Computed values

crystal; system; theory; remark; stable charge with the Fermi level at the VBM of Si0.75Ge0.25 [e]; stable charge with the Fermi level at the CBM of Si0.75Ge0.25 [e]
H interstitial near the interface between HfO2/SiO2 and Si0.75Ge0.25(001) strained to Si; in the Si0.75Ge0.25 layer, 0.4 Å from its lower (001) boundary with SiO2 (interface 4), +1 state bonded to 2 Si, -1 state to 1 Si; DFT-HSE06; "one site in one model; shallow levels aren't counted"; 1; -1